Calculated properties

| Compound | Symmetry | System | Theory | Volume [Å³ per atom] |
|---|---|---|---|---|
| RbSnBr2I | P4/mmm | - | PET-OMAD-S (machine-learned potential) | 40.3 |
| monoclinic ordered Sn1.5Ge1.5N4 | Pm | under biaxial strain of -0.75% in the (001) plane | PET-OMat-S (machine-learned potential) | 14.5 |